* bare (100)-oriented copper surface, N atom (in C6H18N3Ti; bonded to 2 C and Ti, and to Cu of the surface) of the adsorbed product of the step Ti(NMe2)4 → Ti(NMe2)3* + NMe2*, adsorbed at a surface density of 0.99 × 10¹⁴ per cm²: r2SCAN+rVV10 (remark: the product may have lower forms) bond length N-C 1.46 Å, bond length N-Ti 1.99 Å, bond length N-Cu (to the surface) 2.13 Å, height above the adsorbate-free surface's top heavy atom 2.3 Å
* amorphous Si3N4 with 4.3 NH2 and 4.3 NH per nm², N atom (in a molecule with no bond to the surface; bonded to 2 C and Si; accepting an H bond from N) of intact adsorbed SiMe3(NMe2), coverage 0.86 per nm²: r2SCAN+rVV10 (remark: one small patch, and a learned potential made the glass; the surface is metastable, as it has a lower form) bond length N-C 1.46 Å, bond length N-Si 1.75 Å, hydrogen-bond length from H to its acceptor (accepted from N) 2.11 Å, height above the adsorbate-free surface's top heavy atom 1.5 Å
* bare (110)-oriented tungsten surface, N atom (in CH3N; bonded to C, and to 3 W of the surface) of the adsorbed product of the step NMe2* → NMe* + CH3* (earlier: NMe2 is adsorbed alone), adsorbed at a surface density of 0.88 × 10¹⁴ per cm²: r2SCAN+rVV10 (remark: the product may have lower forms) bond length N-C 1.47 Å, shortest bond length N-W (to the surface) 2.09 Å, longest bond length N-W (to the surface) 2.11 Å, height above the adsorbate-free surface's top heavy atom 1.3 Å
* (101) face of alpha-cristobalite SiO₂ carrying 4.9 hydroxyls per square nanometre as single silanols, N atom (in a molecule with no bond to the surface; bonded to 2 C and Zr; one of 4 alike) of intact adsorbed Zr(NMe2)4, adsorbed at a surface density of 0.61 × 10¹⁴ per cm²: r2SCAN+rVV10 (remark: at best metastable, as a reacted form is lower) bond length N-C 1.45 Å, bond length N-Zr 2.02 Å, height above the adsorbate-free surface's top heavy atom 2.7 Å